First-principles data

BaZrV2O8 (P-3m1, trigonal); TASK; conduction-band effective mass: 1.23 m_e